DFT results

Calculations on Al4CuRh2 (space group P4/mmm) with HSE12 yield a calculated band gap of 0.0 eV.
With TM, we obtain for Ag3Mg2Sr (space group P6/mmm) a calculated band gap of 0.0 eV.
Calculations on In3ZnBa (space group I-4m2) with r2SCAN yield a calculated band gap of 0.0 eV.
With PBEsol0, we obtain for CaZrO3 (space group R3c) a calculated band gap of 6.8 eV.
With HSE06, we obtain for Sn4S2TeSe (space group Pm) a calculated band gap of 0.8 eV.
With AM05, we obtain for MgHgS2 (space group P3m1) a calculated band gap of 0.5 eV.
Calculations on VSe (space group P6_3/mmc) (uniaxially strained by -2% along [0001]) with SCAN (remark: not the ground state) yield a calculated band gap of 0.0 eV.
Calculations on AlYN2 (space group C2/m) with mBJ yield a calculated band gap of 3.3 eV.
With HISS, we obtain for Cu8Ru (space group I4/mmm) (at 9 gigapascals) a calculated band gap of 0.0 eV.
When SnZnCu2Se4 (I-4) is measured, the band gap is 1.0 eV (direct). Calculations on kesterite SnZnCu2Se4 (space group I-4) with B3PW91 yield a calculated band gap of 1.0 eV.
With revTPSS, we obtain for ZnCaLiF6 (space group P312) (remark: doubtful: a missing or small moment may come from starting with too little spin, or none) a calculated band gap of 0.0 eV.
Calculations on ordered YP0.75Sb0.25 (space group Cmmm) (with the lattice vectors of Y4As3Sb) with OFR2 yield a calculated band gap of 0.0 eV.